Calculated properties

[DFT (LDA)] Pb2CdSnTe4 (P4mm): density of states within about 0.2 eV of the Fermi energy = 0.141 states/eV per atom
[SCAN] Si2Se3 (R-3m): density of states within about 0.2 eV of the Fermi energy = 0.274 states/eV per atom
[DFT-PBEsol] TaPd2 (Immm): density of states within about 0.2 eV of the Fermi energy = 0.584 states/eV per atom, Fermi velocity averaged over the Fermi surface = 5.297 10⁵ m/s, Drude plasma energy ħω_p averaged over directions = 5.627 eV, orientationally averaged ρλ figure of merit = 9.116 10⁻¹⁶ Ω m²
[DFT (LDA)] Zn3SnSeTe3 (P4/mmm): density of states within about 0.2 eV of the Fermi energy = 0.244 states/eV per atom
[DFT-r2SCAN] Cu3Ti (Fm-3m): density of states within about 0.2 eV of the Fermi energy = 0.719 states/eV per atom, Fermi velocity averaged over the Fermi surface = 3.447 10⁵ m/s
[MS-PBEl] ZrNiAs (P6_3/mmc): density of states within about 0.2 eV of the Fermi energy = 0.600 states/eV per atom
[vdW-DF-C09] Sr2Zn4AlInSi2 (C2): density of states within about 0.2 eV of the Fermi energy = 0.217 states/eV per atom
[DFT-HSE06] MoIrSi (Imma): density of states within about 0.2 eV of the Fermi energy = 0.425 states/eV per atom